Calculated properties

## In3P2As (Cc)
PET-OMat-S+D3(BJ) (machine-learned potential) results
average volume per atom: 26.5 Å3/atom